Computed values

hydroxylated α-cristobalite SiO2(101) (4.9 OH/nm², single silanols), etch step (*NH)Si(CH3)3 + HF(g) + H2O(g) → *NH2 + H2O(g) + SiF(CH3)3(g) (HF breaking the last Si-N back bond, with H2O as the proton's relay), supercell cross-section 1.63 nm² | rev-vdW-DF2//r2SCAN+rVV10 (remark: not checked against measurements; a proton is already shared or passed in the adsorbed state) | energy change on co-adsorbing the two unreacted molecules (negative means bound): -1.52 eV
(0001) surface of β-Si3N4 terminated by NH2 (6.0 nm⁻²) and NH (6.0 nm⁻²), etch step (*N)2(*NH)Ti(NH2) + HF(g) + H2O(g) → (*N)2(*NH)TiF + H2O(g) + NH3(g) (HF replacing NH2, with H2O as the proton's relay; Ti in place of the reacting Si atom), supercell cross-section 1.50 nm² | HSE06-D3(BJ)//r2SCAN+rVV10 with a CCSD(T) cluster correction (remark: not checked against measurements; a proton is already shared or passed in the adsorbed state) | energy change on co-adsorbing the two unreacted molecules (negative means bound): -1.51 eV